4H-carborundum, copper-on-silicon substitution (CuSi), 4H polytype, charge -1, spin 1, on the hexagonal site of Si, about C3v symmetry, nucleus: C with 3 Si at 1.82 Å and 1 Cu at 2.00 Å, 2.0 Å from the atom with the most spin by PBEsol on HSE06 geometries (remark: not fully relaxed) → isotropic ¹³C hyperfine coupling a -2.37 MHz, axial ¹³C hyperfine coupling b (A∥ = a + 2b) -0.52 MHz, net spin on the atom (in its Voronoi cell) 0.040 electrons